{"formula": "SmIr3B", "sg": "Pm-3m, cubic", "xc": "DFT (PBEsol)", "volume [Å³ per atom]": 15}